First-principles data

ordered Cd₀.₇₅Zn₀.₂₅S₀.₁₂₅Se₀.₈₇₅ (#156), +3% biaxial strain in the (0001) plane
functional: DFT (r2SCAN)
E_strained − E_unstrained: 12.94 meV atom⁻¹
average of the two in-plane principal stresses (tension taken as positive): 2.493 GPa

3R-copper aluminum oxide, +2% biaxial strain in the (10-10) plane
functional: PET-OMat-S+D3(BJ) (machine-learned potential)
E_strained − E_unstrained: 11.34 meV atom⁻¹
average of the two in-plane principal stresses (tension taken as positive): 8.747 GPa